DFT results

Calculations on a pair made of an O dopant on an As site and a Si dopant on a Ga site in cubic gallium(III) arsenide (defect charge +1, electron spin 1/2, point symmetry ~C1) with PBEsol on HSE06 geometries (remark: this charge is never the stable one) yield a net spin on all the As atoms of 0.32 electrons, a net spin on all the Ga atoms of 0.60 electrons, a net spin on all the O atoms of 0.07 electrons and a net spin on all the Si atoms of 0.01 electrons. Calculations on As on N's site next to Ca on Ga's site in wurtzite GaN [P63mc] (charge +2, spin 1/2, about C1 symmetry) with HSE yield a net spin on all the As atoms of 0.44 electrons, a net spin on all the Ca atoms of 0.02 electrons, a net spin on all the Ga atoms of 0.12 electrons and a net spin on all the N atoms of 0.42 electrons.